Simulation summary

r2SCAN gives a vacancy of Hf in HfZrO4 in Pc (net spin 0 μB at charge 0 and 1 μB at charge -1) (remark: the same atoms are lower as another defect; a lower electronic state was found; one vibration describes it poorly; such values missed their lab check) a Huang-Rhys parameter for charge state 0, from the relaxed geometry of charge state -1 of 18, an effective vibrational energy ħΩ of the charge 0 state along the 0/-1 configuration coordinate of 75 meV, a Huang-Rhys parameter for charge state -1, from the relaxed geometry of charge state 0 of 110 and an effective vibrational energy ħΩ of the charge -1 state along the 0/-1 configuration coordinate of 32 meV. r2SCAN predicts that Ge on Si's site next to Sn on Si's site in α-quartz SiO2 in P3221 (net spin 0 μB at charge 0 and 1 μB at charge -1) (remark: the same atoms are lower as another defect; one vibration describes it poorly; such values missed their lab check) has a Huang-Rhys parameter for charge state 0, from the relaxed geometry of charge state -1 of 81, an effective vibrational energy ħΩ of the charge 0 state along the 0/-1 configuration coordinate of 21 meV, a Huang-Rhys parameter for charge state -1, from the relaxed geometry of charge state 0 of 45, an effective vibrational energy ħΩ of the charge -1 state along the 0/-1 configuration coordinate of 26 meV and a photoluminescence linewidth at 0 K for recombination of a valence-band hole with the defect in charge state -1 of 0.63 eV. HSE06 gives a C_O center in monoclinic ZrO2 in P21/c (O site type: 3 × Zr at mean 2.09 Å, spin polarization 1 μB at q = +3 and 2 μB at q = +2) (remark: it has rearranged away from the named sites; one charge is never the lowest (negative U); the spin is unsure; one vibration describes it poorly; such values missed their lab check) a Huang-Rhys parameter for charge state +3, from the relaxed geometry of charge state +2 of 25, an effective vibrational energy ħΩ of the charge +3 state along the +3/+2 configuration coordinate of 82 meV and an effective vibrational energy ħΩ of the charge +2 state along the +3/+2 configuration coordinate of 33 meV. HISS predicts that a Te_O center in bixbyite In2O3 (total spin moment of 0 μB in the +6 charge state and 1 μB in the +5 charge state, with a metastable structure in the +6 charge state) (remark: it has rearranged away from the named sites; a lower state was found; one charge is never the lowest (negative U); an unsure charge correction; one vibration describes it poorly; such values missed their lab check) has a Huang-Rhys parameter for charge state +6, from the relaxed geometry of charge state +5 of 53, an effective vibrational energy ħΩ of the charge +6 state along the +6/+5 configuration coordinate of 31 meV and an effective vibrational energy ħΩ of the charge +5 state along the +6/+5 configuration coordinate of 26 meV.